First-principles data

Task: estimate the r²SCAN+rVV10 result for the reaction As-Se + H2O → As-OH + H-Se of one molecule with one As-Se bond in glassy As2Se3 (initial state with the molecule next to one 2.52 Å bond chosen for a low-lying TS, where the attacked As has 3 Se neighbors and the leaving Se has 2 As, at 87° to that bond) (remark: a learned potential made the glass).
Answer: As(attacked)–Se(leaving) distance 2.44 Å, internuclear distance r between the attacked arsenic and the oxygen of the attacking molecule 4.51 Å, distance of the transferred hydrogen atom from the molecule's oxygen atom 0.97 Å and distance d(Se–H) between the leaving and transferred atoms 3.79 Å